Q: What does r2SCAN give for a (110) slab of Y5Si3N9 (space group No. 64)?
A: The surface energy is 1.60 J m-2.

Q: What does r2SCAN give for TlV3O8 (space group No. 11)?
A: The bulk modulus K is 32 GPa.

Task: estimate the DD-r2SCANH result for CaAlO(BO3) (space group No. 37).
Answer: computed Eg 8.87 eV

Q: What does r2SCAN+rVV10 give for CsCl-type TaMo?
A: The net magnetization is 0.00 Bohr magnetons per atom.

Q: What does r2SCAN give for Sc3SbO6 (space group No. 148)?
A: The modulus of rigidity is 63 GPa and the Young's modulus E is 168 GPa.

Task: estimate the r2SCAN+rVV10 result for KLi2PS4 (space group No. 121).
Answer: formation energy per atom -1.14 eV per atom

Task: estimate the r2SCAN+rVV10 result for Y4BS3 (space group No. 166).
Answer: formation energy per atom -1.81 eV per atom

Task: estimate the DD-r2SCANH with spin-orbit coupling result for Zn3BeS4 (space group No. 121).
Answer: energy by which the lowest direct gap exceeds the band gap with the DD-r2SCANH functional 0.00 eV

Task: estimate the r2SCAN result for a neutral O vacancy in Ca5Co3Si4O16 (space group P-1).
Answer: net moment change per monovacancy (ΔM_vac) 0.00 μB

Task: estimate the RPBE result for a (11-20) slab of Ba12CaAu7 (space group No. 148) (remark: on (11−20), next to Ba).
Answer: RPBE energy of H2 fragments coadsorbed on neighboring sites -0.44 eV

Q: What does HSE06 give for Mg2NbN3 (space group P21/c)?
A: The computed Eg is 2.21 eV.

Q: What does r2SCAN+rVV10 give for RbNbOI4 (space group No. 5) (remark: no self-trapped carrier was found)?
A: The self-trapping energy EST for electrons is 0.00 eV and the electron self-trapping energy at a metal or metalloid site is 0.00 eV.

Task: estimate the r2SCAN result for a (111) slab of Sc3GaO6 (space group No. 206).
Answer: semilocal IP 6.76 eV and electron affinity χ from a semilocal functional 3.46 eV

Task: estimate the r2SCAN+rVV10 result for alpha-BaAl2Ge2.
Answer: particle elongation (Gibbs–Wulff construction) 1.03, flatness of the Wulff construction 1.07, fractional area of the dominant set of symmetry-equivalent faces on the Wulff polyhedron 23 %, Wulff-averaged surface energy 0.95 J m-2, energy of formation of a 5 nm nanocrystal -0.327 eV per atom and degree of sphericity of the equilibrium crystal habit 0.95

Task: estimate the G0W0 from r2SCAN result for Ca2HfO4 (space group No. 55) (start: r²SCAN).
Answer: minimum direct band gap Eg (G0W0 on r2SCAN) 6.27 eV and smallest vertical gap minus band gap by single-shot GW on r2SCAN orbitals 0.00 eV

Task: estimate the r2SCAN result for a (101) slab of orthorhombic perovskite CdHfO3.
Answer: surface energy 1.38 J m-2

Q: What does r2SCAN give for Hf8C3N5 (space group I4/mmm)?
A: The average volume per atom is 11.9 A^3/atom.

Q: What does r2SCAN give for Bi15ScV16O64 (space group No. 119)?
A: The formation energy per atom is -2.17 eV per atom.

Q: What does the study of a defect in DD-RSH-CAM (with r2SCAN+rVV10's lattice and size correction) give for a S antisite on the Si site in SiS2 (space group No. 14)?
A: The donor level below the CBM (DD-RSH-CAM) is 3.26 eV, the defect acceptor ionization energy EA − EV from DD-RSH-CAM is 2.84 eV and the DD-RSH-CAM energy separation between the deepest defect level and the nearer of the VBM and CBM is 2.17 eV.

Q: What does PBEsol give for a (010) slab of Sc5Pd2Ga5 (space group No. 71)?
A: The work function Φ is 3.85 eV.

Task: estimate the r2SCAN+rVV10 result for the C interstitial in Sc3Sb2Te (space group No. 71).
Answer: Eb of one added C atom -2.22 eV, relaxation volume of one C interstitial 16.8 Å^3 and Δμ_tot of the cell upon incorporation of a single C atom 0.00 μB

Task: estimate the r2SCAN+rVV10 result for ordered In0.5Ga0.5Bi (space group No. 122).
Answer: modulus of rigidity 20 GPa and Young's modulus E 51 GPa

Task: estimate the r2SCAN result for La3VO6 (space group No. 36).
Answer: modulus of rigidity 44 GPa and Young's modulus E 117 GPa

Task: estimate the r2SCAN result for La5Cu6 (space group No. 65).
Answer: average volume per atom 23.9 A^3/atom

Q: What does r2SCAN+rVV10 give for Cs8Cu16V7WSe32 (space group No. 1)?
A: The formation energy per atom is -0.81 eV per atom.

Task: estimate the r2SCAN+U result for FeTi2O5 (space group Cmcm).
Answer: crystal density 4.14 g/cm^3 and energy relative to competing phases 2 meV atom⁻¹

Task: estimate the HSE06 result for VCl3·6H2O (space group R-3c).
Answer: computed Eg^dir 3.69 eV

Task: estimate the r2SCAN+rVV10 result for CaCuSb (space group No. 194).
Answer: formation energy per atom -0.79 eV per atom

Q: What does r2SCAN give for a (102) slab of Mn2FeAl3 (space group No. 123)?
A: The surface energy is 1.74 J m-2.

Q: What does DD-RSH-CAM give for sinhalite (MgAlBO4)?
A: The computed DD-RSH-CAM minimum direct gap minus fundamental gap is 0.07 eV.

Task: estimate the r2SCAN result for MnP4 (space group No. 15).
Answer: formation energy per atom -0.32 eV per atom

Q: What does r2SCAN give for LaPdIn5 (space group P4/mmm)?
A: The crystal density is 7.87 g/cm^3, the energy relative to competing phases is -5 meV atom⁻¹, the E_coh is 3.43 eV per atom and the Fermi-level density of states is 0.41 per eV per atom.